When Cd<sub>2</sub>PdRb<sub>2</sub>Cl<sub>8</sub> (space group C2/m, No. 12) is calculated with mBEEF (remark: doubtful), the average electron effective mass is 4.09 m0.
When YLaLi<sub>2</sub>Se<sub>4</sub> (space group P2/m, No. 10) is calculated with r²SCAN (remark: doubtful), the average electron effective mass is 0.49 m0.
We ran DFT-LDA on Ba<sub>3</sub>O<sub>2</sub>S (space group P-3m1, No. 164) and found that its average electron effective mass is 0.48 m0.
When GaAg<sub>2</sub>BSe<sub>4</sub> (space group I-4, No. 82) is calculated with mBEEF, the average electron effective mass is 0.14 m0.